Rb2CuFeCl6 (P-3m1)
functional: r²SCAN+rVV10
formation energy per atom: -1.6 eV per atom

sodium iron oxide Na2FeO3 (C2), element: Fe
functional: PBEsol+U+V (U and V by linear response)
maximum local magnetic moment (PBEsol+U+V): 3.88 μB

lutetium iridium sulfide Lu7Ir2S2 (Imm2)
functional: PBE
mean atomic volume: 23 Å3/atom

TlAuSe (P63/mmc)
functional: HSE06
computed bandgap energy: 0.0 eV

NbBeC (P-6m2)
functional: r2SCAN
volumetric mass density: 6.72 g cm⁻³
energy relative to competing phases: 259 meV per atom
cohesive energy per atom: 6.20 eV per atom
density of states at the Fermi level: 0.37 per eV per atom

BaMgO8Si2Sr2 (P-3m1)
functional: HSE06
computed minimum direct energy gap: 6.83 eV
volumetric mass density: 4.71 g cm⁻³
energy relative to competing phases: -4 meV per atom

Ba(OH)2·H2O (Pm)
functional: PBEsol, harmonic
lowest zone-centre optic phonon wavenumber calculated with PBEsol (negative when imaginary): 88 cm^-1
PBEsol wavenumber of the highest mode at q = 0 with no LO-TO correction: 3678 cm^-1
PBEsol-calculated frequency of the lowest-lying cell-doubling phonon (negative for an unstable mode): -104 cm^-1
most negative phonon frequency (PBEsol, 0 if no imaginary modes): -104 cm^-1
upper edge of the PBEsol phonon spectrum: 3683 cm^-1

iridium fluoride IrF5 (C2/c)
functional: r2SCAN
mean atomic volume: 14 Å3/atom